Q: What does r²SCAN+rVV10 give for a C atom (in a molecule with no bond to the surface; bonded to 3 H and C) of intact adsorbed EtOH on a-SiO2 (4.1 OH/nm²) (coverage 0.69 per nm²) (remark: one small patch, and a learned potential made the glass; the surface is metastable, as it has a lower form)?
A: The C-H bond distance is 1.09 Å, the C–C bond length is 1.51 Å and the perpendicular height above the outermost heavy atom of the adsorbate-free substrate is -0.7 Å.